Computed values

| Formula | Space group | Theory | Result | measured |
|---|---|---|---|---|
| hexagonal SiP₂O₇ | P6₃/m, no. 176 | r²SCAN+rVV10 | bulk modulus B0 98 GPa | - |
| tetragonal Au₂Mg | I4/mmm, no. 139 | r²SCAN+rVV10 | net transport spin polarization along the majority-spin direction 0.00 %; rms Fermi velocity 12.45 10⁵ m/s; minimum plasma frequency over all directions 7.90 eV; ρλ 9.3 10⁻¹⁶ Ω m²; product of bulk resistivity and mean free path along the most favourable axis 8.2 10⁻¹⁶ Ω m²; product of bulk resistivity and mean free path along the least favourable axis 9.9 10⁻¹⁶ Ω m² | - |
| (101) monoclinic Ga₂InSb₃ surface | Cc, no. 9 | r²SCAN+rVV10 | surface energy σ 0.63 J/m^2 | - |
| orthorhombic Ba₄CaCu₂O₉C | Pmm2, no. 25 | the Bethe-Salpeter equation for an X-ray absorption spectrum (on r²SCAN's bands) | σ_abs at the first O K-edge XAS peak (BSE) 1.68 Mb | - |
| L10 RhMn | - | r2SCAN meta-GGA | rms Fermi velocity 3.72 10⁵ m/s; a-axis plasma frequency 4.73 eV; b-axis plasma frequency 3.08 eV; ωp (E ∥ c) 4.65 eV | - |
| TlCu2Te2 | I4/mmm | Eliashberg theory (on r²SCAN's linear response, with PBEsol's spin-orbit correction) | Sommerfeld coefficient γ (r2SCAN, SOC-corrected where applicable) 5.33 mJ/(mol K²); r2SCAN superconducting critical temperature from the anisotropic Eliashberg equations with any spin–orbit coupling (SOC) correction applied 0.0 K; λep 0.339; r2SCAN-based isotropic Migdal–Eliashberg critical temperature corrected for spin-orbit interaction where applicable 0.0 K; product λ⟨ω²⟩ of EPC constant and mean square phonon frequency in r2SCAN, with any SOC correction 29 meV²; logarithmic average phonon frequency ω_log 5.9 meV | - |
| rock salt ScS | - | r2SCAN meta-GGA | formation energy -2.11 eV/atom | formation enthalpy -413 kJ/mol (NaCl type, 298 K) |
| CuPt-ordered AlGaAs₂ | - | r2SCAN meta-GGA | calculated EP at the smallest direct gap 12.16 eV | - |